First-principles data

When monoclinic AlNbO4 (No. 12) (+3% equibiaxial strain in (100)) is calculated with DFT (PBE) (remark: doubtful), the electron effective mass m* is 1.35 m₀.
We ran rSCAN on an isolated sheet of LuTaS2Se2 and found that its calculated band gap E_g is 0.00 eV.